Calculated properties

| formula | method | remark | result |
|---|---|---|---|
| P63/mmc Ta2AlC(0001) on Ima2 Ca2Al2O5(110) | r²SCAN+rVV10 | this method failed a lab check: work of separation | work of separation 1.47 J/m^2 |
| rhombohedral PdCoO2(0001)/hexagonal Co(0001) | r²SCAN+rVV10 | - | work of separation 4.93 J/m^2; shortest nearest-neighbor distance across the interface 2.36 Å; contact potential difference Φ(PdCoO2) − Φ(Co) -0.648 eV |
| tetragonal W5Si3(110)/monoclinic SrBi2O4(100) | r²SCAN+rVV10 | this method failed a lab check: work of separation | work of separation 1.48 J/m^2 |
| Fm-3m Al(111) on I41/amd CaCrO4(100) | r²SCAN+rVV10 | this method failed a lab check: work of separation | work of separation 1.30 J/m^2 |
| hexagonal SrPd5(10-10)/tetragonal AgGaSe2(110) | r²SCAN+rVV10 | this method failed a lab check: work of separation | work of separation 2.25 J/m^2 |
| TiSi2(021) (Cmcm)/rhombohedral KDyS2(10-14), fit 2 | r²SCAN+rVV10 | this method failed a lab check: work of separation | work of separation 0.603 J/m^2 |
| bcc Nb(110)/tetragonal MgF2(100), fit 2 | r²SCAN+rVV10 | this method failed a lab check: work of separation | work of separation 0.673 J/m^2 |
| Fm-3m BaO(100) on Fm-3m NaCl(100) | r²SCAN+rVV10 | - | work of separation 0.571 J/m^2; shortest nearest-neighbor distance across the interface 2.78 Å; interfacial dipole energy -1.36 eV |
| orthorhombic MgB7(011)/monoclinic TaON(100) | r²SCAN+rVV10 | - | work of separation 1.87 J/m^2; shortest nearest-neighbor distance across the interface 1.45 Å; interfacial dipole energy -0.201 eV |
| Fm-3m Al(111) on Fm-3m PbPo(100) | r²SCAN+rVV10 | this method failed a lab check: work of separation | work of separation 0.721 J/m^2 |
| I4/mmm Ba2SnO4(001) on 6H SiC(10-10) | r²SCAN+rVV10 | - | work of separation 1.10 J/m^2; shortest nearest-neighbor distance across the interface 1.64 Å; interfacial dipole energy -3.45 eV |
| P-4m2 Si3Ge(110) [diamond structure (100)] on I4/mcm BaTe2(101) | r²SCAN+rVV10 | - | work of separation 1.33 J/m^2; shortest nearest-neighbor distance across the interface 2.51 Å; interfacial dipole energy 0.838 eV |